Computed values

Calculations on a neutral Ta-on-Ru antisite (next to 4 Ta and 4 Ti) in Ti3Ta2NbRu6 (space group P-3m1) (36-atom cell) with r²SCAN yield a density of states within about 0.4 eV of the Fermi energy of 0.765 states/eV per atom.
Calculations on Ni3Si (space group Pm-3m) with r2SCAN-L yield a density of states within about 0.4 eV of the Fermi energy of 0.637 states/eV per atom.
Calculations on the neutral v(Al) defect in Sc-Ga-Al compound Sc2Ga8Al (space group P4/mmm, no. 123) (44-atom cell) with HSE06 yield a density of states within about 0.4 eV of the Fermi energy of 0.286 states/eV per atom.
Calculations on palladium silicide (space group P31m, no. 157) with r2SCAN+SOC yield a density of states within about 0.4 eV of the Fermi energy of 0.216 states/eV per atom.
Calculations on the P(S) defect (site 2 of 4) in ordered HfSSe0.5Te0.5 (space group P1, no. 1) (1 in 8) with rVV10 (remark: doubtful: it relaxed to a cell whose proportions differ from the given one's by over 8%) yield a density of states within about 0.4 eV of the Fermi energy of 0.230 states/eV per atom.
Calculations on the Y-Pt-Pd-Ga compound Y2Pt3PdGa2 (space group P3m1, no. 156) with PBEsol yield a density of states within about 0.4 eV of the Fermi energy of 0.486 states/eV per atom.
Calculations on a neutral Ba vacancy (site 2 of 2) in Ba3YFe2O9 (space group P-3m1) (30-atom cell) with TASK yield a density of states within about 0.4 eV of the Fermi energy of 0.317 states/eV per atom, a spin polarization around the Fermi energy of 14.19 %, a total spin moment m_s of the cell of 12.36 Bohr magnetons and a largest local spin magnetic moment μ_spin of 3.006 Bohr magnetons.
With r²SCAN, we obtain for TaNi2Al3 (space group P4/mmm) a density of states within about 0.4 eV of the Fermi energy of 0.380 states/eV per atom.
Calculations on the Ru-Rh-Al compound Ru3RhAl8 (space group Immm, no. 71) with PBEsol (remark: doubtful: it relaxed to a cell whose proportions differ from the given one's by over 8%) yield a density of states within about 0.4 eV of the Fermi energy of 0.337 states/eV per atom and an E_mix (ref. RuAl2 and RhAl2, both I4/mmm) of 14.96 meV/atom.
With HSE06, we obtain for the neutral C(i) defect in tantalum palladium telluride (TaPd6Te) (space group P4/mmm, no. 123) (32-atom cell) a density of states within about 0.4 eV of the Fermi energy of 0.328 states/eV per atom.
With rMS-RPBEl, we obtain for Mo substituting for Au in purple plague (AuAl2) (space group Fm-3m) (12.5% Mo) a density of states within about 0.4 eV of the Fermi energy of 0.348 states/eV per atom.
Calculations on a neutral Te vacancy (site 3 of 3) in Ti2Mo2S5Te3 (space group P3m1) (36-atom cell) with MS-PBEl yield a density of states within about 0.4 eV of the Fermi energy of 0.530 states/eV per atom.
Calculations on the neutral v(Ta) defect in zirconium tantalum silicide (ZrTaSi) (space group P4/nmm, no. 129) (24-atom cell) with r²SCAN yield a density of states within about 0.4 eV of the Fermi energy of 0.526 states/eV per atom.
With r²SCAN, we obtain for gold indium antimonide (Au12InSb3) (space group Fmm2, no. 42) a density of states within about 0.4 eV of the Fermi energy of 0.288 states/eV per atom.
Calculations on the Sb(Te) defect (next to 3 Hf) in HfSnSe2Te2 (space group P3m1, no. 156) (1 in 8) with vdW-DF3-opt2 yield a density of states within about 0.4 eV of the Fermi energy of 0.368 states/eV per atom.
With r2SCAN+SOC, we obtain for ordered In0.8Ga0.2As0.2Sb0.8 (space group R3m, no. 160) a density of states within about 0.4 eV of the Fermi energy of 0.036 states/eV per atom.
With HSE06, we obtain for the Ir(Ru) defect in ruthenium aluminum silicide (Ru2AlSi) (space group P4/mmm, no. 123) (1 in 16) a density of states within about 0.4 eV of the Fermi energy of 0.182 states/eV per atom.
With r2SCAN+rVV10, we obtain for the Ni-Ag-In compound Ni4Ag3In3 (space group P-3m1, no. 164) a density of states within about 0.4 eV of the Fermi energy of 0.546 states/eV per atom.
Calculations on La6SiP2S3 (space group C2/m, no. 12) with LDA yield a density of states within about 0.4 eV of the Fermi energy of 0.316 states/eV per atom.
Calculations on the Ni-Zn-Sn compound Ni2ZnSn4 (space group C2/m, no. 12) with HSE06 yield a density of states within about 0.4 eV of the Fermi energy of 0.298 states/eV per atom.
With r²SCAN, we obtain for the Ca-Ni compound CaNi5 (space group P6/mmm, no. 191) a density of states within about 0.4 eV of the Fermi energy of 1.035 states/eV per atom, a spin polarization around the Fermi energy of -65.46 % and a largest local spin magnetic moment μ_spin of 0.607 Bohr magnetons.
With LDA (VWN), we obtain for Mg2TiRh4In (space group P4/mmm) a density of states within about 0.4 eV of the Fermi energy of 0.288 states/eV per atom.
With LDA, we obtain for the Li(Mo) defect in Mo-Al compound MoAl5 (space group R-3c, no. 167) (1 in 8) a density of states within about 0.4 eV of the Fermi energy of 0.302 states/eV per atom.
Calculations on ordered Hf1.5Zr3Ti1.5FeSe2 (space group P31m, no. 157) with r²SCAN yield a density of states within about 0.4 eV of the Fermi energy of 0.722 states/eV per atom and an E_mix (ref. Hf3Zr3FeSe2 and Zr3Ti3FeSe2, both P31m) of 30.79 meV/atom.
With HSE06, we obtain for a neutral B vacancy in CaPt2B2C (space group I4/mmm) (30-atom cell) a density of states within about 0.4 eV of the Fermi energy of 0.144 states/eV per atom.
Calculations on the Ba-Ag-Zn compound BaAg10Zn2 (space group P-1, no. 2) with HSE06 yield a density of states within about 0.4 eV of the Fermi energy of 0.289 states/eV per atom.
With PBEsol+U, we obtain for the Gd(Hf) defect in rock salt hafnium carbide (1 in 16) a density of states within about 0.4 eV of the Fermi energy of 0.162 states/eV per atom, a spin polarization around the Fermi energy of -0.97 %, a total spin moment m_s of the cell of 6.996 Bohr magnetons and a largest local spin magnetic moment μ_spin of 6.855 Bohr magnetons.
Calculations on a neutral O interstitial in Mo2Rh5Co (space group Amm2) (32-atom cell) with HSE06 yield a density of states within about 0.4 eV of the Fermi energy of 0.442 states/eV per atom, a spin polarization around the Fermi energy of 5.39 %, a total spin moment m_s of the cell of 10.18 Bohr magnetons and a largest local spin magnetic moment μ_spin of 2.236 Bohr magnetons.
Calculations on the neutral v(W) defect (8-fold site) in Ta-W-Pd compound Ta5W4Pd (space group P4/mmm, no. 123) (40-atom cell) with r²SCAN yield a density of states within about 0.4 eV of the Fermi energy of 0.801 states/eV per atom.
Calculations on HfFeCo4 (space group F-43m) with HSE06 (remark: doubtful: the cells may be in different spin or electronic states, so their differences needn't come from the stated change) yield a density of states within about 0.4 eV of the Fermi energy of 0.420 states/eV per atom and a spin polarization around the Fermi energy of -17.65 %.
Calculations on the Pt-Ni-Al compound Pt3Ni2Al3 (space group P4mm, no. 99) with r²SCAN yield a density of states within about 0.4 eV of the Fermi energy of 0.493 states/eV per atom.
Calculations on the Pb(Sn) defect in D019 Ti3Sn (25% Pb) with OFR2 yield a density of states within about 0.4 eV of the Fermi energy of 1.212 states/eV per atom.